Computed values

At the an optimally tuned hybrid (PBE-based) level, ilmenite-type magnesium metagermanate (R-3, No. 148) shows a tuned fraction of short-range exact exchange of 28.8 % and a spread of the Wannier function used for tuning of 0.85 Å².
At the an optimally tuned hybrid (PBE-based) level, ZnCd2Hg2Te5 (I-4m2, No. 119) shows a tuned fraction of short-range exact exchange of 31.2 % and a spread of the Wannier function used for tuning of 3.72 Å².
According to an optimally tuned hybrid (PBE-based), palladium phosphide sulfide (Pbcn, No. 60) has a tuned fraction of short-range exact exchange of 20.2 % and a spread of the Wannier function used for tuning of 1.27 Å².
At the an optimally tuned hybrid (PBE-based) level, CdCu2SiTe2Se2 (Fmm2, No. 42) shows a tuned fraction of short-range exact exchange of 31.6 % and a spread of the Wannier function used for tuning of 3.08 Å².